DFT results

Crystal; Space group; Method; vL (polycrystal) [km s⁻¹]; Shear-wave speed in the polycrystal [km s⁻¹]; Debye characteristic temperature from elastic data [K]
TiGe2O6; C2/c; r2SCAN+rVV10, from the elastic constants; 6.36; 3.60; 509